[PBE] Ag2Cu3Al5 in C2/m: average distance between Ag and its 11 nearest neighbours = 2.762 Å